DFT results

| Crystal | Symmetry | Theory | Computed E_g [eV] | measured |
|---|---|---|---|---|
| Br4Tl2Zn | Ibam | DD-r2SCANH with spin-orbit coupling | 4.4 | - |
| Br6GeK2 | Fm-3m | HSE | 1.5 | - |
| Ba2O10RbTa3 | I4mm | HSE | 3.3 | - |
| Li2Mo2O10U | P-1 | HSE | 4.6 | - |
| O6SiTeTl2 | P-31c | r2SCAN+rVV10 | 2.4 | - |
| LiLuS2 | R-3m | HSE | 3.0 | - |
| BiClF7K | C2/m | HSE | 3.4 | - |
| As2BeK2 | C2/c | HSEsol | 1.7 | - |
| NaNiO2 | C2/c | r2SCAN+U | 0.1 | - |
| CdInS4Sc | Imma | DD-r2SCANH with spin-orbit coupling | 2.7 | - |
| lanarkite (O5Pb2S) | - | r2SCAN+rVV10 | 3.5 | - |
| RbHfTe3 | P63/mmc | r²SCAN | 0.0 | - |
| Bi2GeTe4 | R-3m | GGA-PBEsol | 0.4 | band gap = 0.2 eV (0 K) |
| Li2Sn | P6/mmm | r²SCAN | 0.0 | - |
| CsO8P2Ta | C2/m | HSE | 5.1 | - |
| Na2SnB3 | R-3m | r²SCAN | 1.4 | - |